Simulation summary

β-trisilicon tetranitride, Mg substitutional on Si complexed with a N-site vacancy, defect charge -1, at the N position coordinated by 3 silicon atoms at 1.73 Å by r2SCAN meta-GGA (remark: the vacancy's electrons may be shared out unevenly) -> mean Bader charge on 2 N atoms at 3.1 Å from the defect centre -2.30 e, mean Bader charge on 2 N atoms at 3.4 Å from the defect centre -2.31 e, atoms-in-molecules (AIM) charge of one silicon atom 3.4 Å from the defect's center 3.08 e, atoms-in-molecules (AIM) charge of one nitrogen atom 3.6 Å from the defect's center -2.31 e, mean Bader charge on 2 Si atoms at 3.7 Å from the defect centre 3.08 e